Simulation summary

A-lanthanum oxide, F_O-Sr_La complex, lowest-energy configuration for each charge state by HSE06 hybrid DFT (remark: not checked against measurements) -> algebraically smallest eigenvalue of P_ij, the elastic dipole tensor, in the 0 charge state (positive if the crystal expands) 1.6 eV, intermediate eigenvalue of the elastic dipole tensor in charge state 0 (positive for lattice expansion) 4.2 eV, elastic dipole tensor, max. principal value (q = 0, > 0 for expansion) 4.9 eV
fluorine-passivated Si(100)-2×1 surface with a single F on every dimer atom, C atom (in C6H18N3Sn; bonded to 3 H and N; one of 6 alike) of reacted Sn(NMe2)4 (split into C6H18FN3Sn (with F from the slab, with no bond to the surface) and C2H6N (on Si)), adsorbed at a surface density of 0.85 × 10¹⁴ per cm² by r2SCAN ΔSCF on r2SCAN+rVV10 geometries (remark: its lab check passed, but had no case like this; other products may be lower) -> C 1s binding energy (referenced to the vacuum level of the adsorbate-free surface, calibrated to one measured line) 291.45 eV
a-In–Ga–Zn–O with cation ratio In:Ga:Zn = 1:3:6, In atom (bonded to 5 O; to 6 O without the defect; 2.45 Å from the defect) at an O vacancy holding one H (charge -1; as H on metal; the missing O was bonded to 3 In and 1 Zn; nearest metals In at 2.1 Å, Zn at 2.3 Å, In at 2.4 Å, In at 2.4 Å and In at 3.1 Å) by r2SCAN meta-GGA (remark: such values missed their lab check, which had only other elements; a learned potential made the glass; it may ionize in a larger cell; metals trap two of the electrons, and in HSE06 such forms are almost never as stable as charge +1) -> C_Q(¹¹⁵In) -171 MHz, asymmetry parameter of the nuclear quadrupole interaction 0.73
the reaction SiF3I* → SiF2I* + F* on Mo/Si-terminated tetragonal MoSi2(110) by r2SCAN+rVV10//rev-vdW-DF2 (remark: not checked against measurements) -> ΔE_rxn (species adsorbed separately) -0.82 eV
Al0.75Sc0.25N (wurtzite), Zr content 6.25% of cation sites, compensating cation vacancies 2.08% of cation sites, (0001) epitaxial film, 0% biaxial strain, alloy modeled by one Al32Sc12Zr3N48 SQS, polarization reversal of 48 formula units along the lowest path found without constraints by r2SCAN meta-GGA (remark: not checked against measurements) -> ΔE_sw (switching barrier) 56.1 meV per formula unit
P at the coincidence interface of Rh(111) with TiN(001), substituting on the most open Rh site, one solute atom per 1.00 nm², matched at 16:11 surface cells, rotated by 4.3°, TiN strained by 2.4% and -0.8% by r2SCAN meta-GGA (remark: not checked against measurements; an idealized interface, with no sites tried inside the TiN) -> E_seg vs. substitutional solute in bulk Rh (E_seg < 0: segregation favored) -0.31 eV
TiB2 (P6/mmm), F migration by the interstitial mechanism by PBEsol on rescaled r2SCAN geometries (remark: not checked against measurements) -> classical energy barrier to three-dimensional migration (no ZPE) 2.38 eV, 3D diffusion barrier with r2SCAN zero-point correction 2.36 eV
cubic Rh (rhodium) (Fm-3m, no. 225), (111) cleavage through a layer of substitutional Sc on Rh sites, Sc coverage 4.0 atoms nm⁻² or 1 per 4 primitive 1×1 cells, no net cell charge, cleavage through a 2.19 Å interlayer gap by r2SCAN meta-GGA (remark: r2SCAN probably overstates the clean faces' magnetism) -> rigid decohesion energy at an opening of 2.2 Å 4.160 J/m^2, ideal work of separation (rigid, fully separated) 4.526 J/m^2
Al(N(CH3)2)3* → Al(N(CH3)2)2* + N(CH3)2* on Al/Ni-terminated NiAl(110) with 3.0 CH2CHCH2 nm⁻² preadsorbed, cell cross-section 1.64 nm^2 by harmonic transition-state theory on RPBE//rev-vdW-DF2 (remark: the layer rearranges into a higher form than its reference, and a lower one may exist; may be too fast, as any rise to the separated fragments isn't counted) -> log10 of the reactive sticking probability at 300 °C, assuming no blocking by the layer -16.4
B-doped silica glass with B/Si = 4/15 (simulated as Si30B8O72), reaction Si-O + HCl → Si-Cl + H-O of one molecule with one Si-O bond, at a typical Si–O–Si linkage of 144°, breaking bond 1.61 Å, target Si bonded to 4 O, leaving O to 2 Si by transition-state theory on r2SCAN+rVV10 (remark: not checked against measurements; the glass is a bond-switching model; may be several orders of magnitude too high; rough, as the saddle's unstable mode wasn't resolved; no tunnelling or back reaction) -> log10 rate coefficient (s⁻¹, molecule already at the bond, 25 °C) -22.1, log10 of the rate in s⁻¹, normalized per bond, at the equilibrium gas loading for 1 bar and 25 °C -22.5
bare TiN(100), ordered monolayer of C6H6O (R-OH → RO* + ½ H2, R = phenyl), 4.48 molecules per nm², 2 per cell by optB88-vdW on rev-vdW-DF2 geometries (remark: not checked against measurements) -> reaction energy per molecule relative to the uncoated surface and gas-phase molecules (negative = favorable) -1.86 eV
the reaction SiH4* + F* → SiH3* + HF* on Ru/Si-terminated CsCl-type RuSi(110) precovered with 12.3 F per nm², 0.97 nm² cell by harmonic transition-state theory on rev-vdW-DF2 (remark: this method missed its lab check on clean surfaces' barriers; the surface itself rearranges; the layer rearranges into a lower form than its reference; an adsorbed state may be short-lived; only a state on top of the layer, and a chemisorbed one may have been missed; it may split as it lands; the layer has a lower arrangement that the search missed; may include a further rebuilding of the surface) -> log10 of the forward rate constant in s⁻¹ at 200 °C, per site at unit coverages -2.4, log10 of the forward rate constant in s⁻¹ at 300 °C, per site at unit coverages -0.1, log10 of the forward rate constant in s⁻¹ at 400 °C, per site at unit coverages 1.5
amorphous Si3N4 with 4.3 NH2 and 4.3 NH per nm², etch step (*N)2(*NH)SiF + HF(g) + HF(g) → (*N)(*NH)SiF2 + *NH + HF(g) (HF breaking the Si-N back bond (to *N), with a second HF as the proton's relay), at the Si that starts bonded to F at 1.61, N at 1.70, N at 1.78 and N at 1.82 Å, whose 1.78 Å bond breaks, 1.16 nm² cell by RPBE//r2SCAN+rVV10 (remark: not checked against measurements; one patch of a glass that a learned potential made; one site of one small amorphous model; the surface is metastable, as it has a lower form) -> overall reaction energy at the best site identified (reactants and products both separated) -1.71 eV
one boron atom adsorbed on the bare (001) face of β-phase Mo2N by RPBE (remark: not checked against measurements) -> energy change on adsorbing an isolated atom on the surface (negative if bound) -6.478 eV
CH3Br(ads) → CH3(ads) + Br(ads) on clean Si-terminated ZrSi2(021), axes c < a < b by r2SCAN+rVV10//rev-vdW-DF2 (remark: not checked against measurements) -> ΔE_rxn (species adsorbed separately) -2.62 eV
monoclinic hafnium oxide, La_Hf-Nb_Hf complex, charge +1, spin 1/2, about C1 symmetry, nucleus: Hf with 7 O at 2.03 to 2.28 Å, 2.21 Å from the atom with the most spin by HSE06 hybrid DFT -> N↑ − N↓ in the atom's Voronoi cell 0.004 electrons, l = 1 component of the spin population in the atom's PAW sphere 0.001 electrons, d-orbital spin population in the atom's PAW sphere 0.002 electrons